DFT results

| Crystal | Symmetry | System | Functional | Remark | Result |
|---|---|---|---|---|---|
| baddeleyite (zirconium oxide) | - | Ta_{Zr}-Cl_{O} associate, charge 0, spin 1, on the O site with 3 Zr at a mean 2.09 Å, about C1 symmetry, nucleus: Zr with 6 O at 2.03 to 2.26 Å and 1 Cl at 2.61 Å, 3.63 Å from the atom with the most spin | DD-PBE0 on HSE06 geometries | not checked against measurements; the sign means little, as η is near 1 | e²qQ/h (⁹¹Zr) -36.3 MHz |
| zirconium(IV) silicate (ZrSiO₄) | I4₁/amd | V_{Si}, charge 0, spin 1, about C1 symmetry, nucleus: Zr with 8 O at 1.97 to 2.37 Å, 4.27 Å from the atom with the most spin | HSE06 | a lower, rearranged state exists; the state is in doubt | e²qQ/h (⁹¹Zr) -44.6 MHz; quadrupolar asymmetry parameter η_Q 0.42; site spin magnetisation (Voronoi-cell integration) 0.002 electrons; s-orbital spin population in the atom's PAW sphere 0.001 electrons; atomic p spin population ρ_p (PAW sphere) 0.001 electrons; d contribution to the site's PAW-sphere spin magnetisation 0.002 electrons |
| aluminium nitride (AlN) | - | Zr_{Al}-Ti_{Al} associate, charge 0, spin 1, about Cs symmetry, nucleus: Zr with 5 N at 2.03 to 2.70 Å, part of the defect, 2.81 Å from the atom with the most spin | DD-PBE0 on HSE06 geometries | not checked against measurements; the ground state is unsure; the sign means little, as η is near 1 | e²qQ/h (⁹¹Zr) 32.6 MHz |
| hafnium zirconate (HfZrO₄) | Pc | V_{Zr}-W_{Hf} associate, polar orthorhombic phase, Hf and Zr in alternate (001) planes, charge -1, spin 1/2, about C1 symmetry, nucleus: Zr with 7 O at 2.04 to 2.31 Å, 3.22 Å from the atom with the most spin | DD-PBE0 on HSE06 geometries | this charge is never the stable one; the sign means little, as η is near 1 | e²qQ/h (⁹¹Zr) 15.9 MHz |
| corundum (aluminium oxide) | - | Hᵢ-Zr_{Al} associate, charge -2, spin 1, about C3 symmetry, nucleus: Zr with 1 H at 1.78 Å and 6 O at 2.15 to 2.26 Å, part of the defect and with the most spin | HSE06 | not checked against measurements | e²qQ/h (⁹¹Zr) 6.33 MHz; quadrupolar asymmetry parameter η_Q 0.00 |
| alpha-quartz silicon(IV) oxide | - | Zr_{Si}-C_{Si} associate, charge -1, spin 1/2, about C1 symmetry, nucleus: Zr with 5 O at 1.94 to 2.13 Å, part of the defect, 3.04 Å from the atom with the most spin | DD-PBE0 on HSE06 geometries | a lower, rearranged state exists | e²qQ/h (⁹¹Zr) -54.4 MHz; site spin magnetisation (Voronoi-cell integration) 0.027 electrons |
| c-indium sesquioxide | - | Zr_{In}-Mg_{In} associate, charge +1, spin 1/2, on the In site with 6 O at a mean 2.18 Å and the In site with 6 O at a mean 2.19 Å, about C1 symmetry, nucleus: Zr with 6 O at 2.05 to 2.20 Å, part of the defect, 4.98 Å from the atom with the most spin | DD-PBE0 on HSE06 geometries | - | e²qQ/h (⁹¹Zr) 33.9 MHz; site spin magnetisation (Voronoi-cell integration) 0.000 electrons |
| monoclinic HfO2 | P21/c | F on O's site next to Zr on Hf's site, charge 0, spin 1/2, on the O site with 3 Hf at a mean 2.08 Å, about C1 symmetry, nucleus: Zr with 6 O at 2.13 to 2.27 Å and 1 F at 2.22 Å, part of the defect and with the most spin | HSE06 | not checked against measurements; the sign means little, as η is near 1 | e²qQ/h (⁹¹Zr) -35.3 MHz; quadrupolar asymmetry parameter η_Q 0.94 |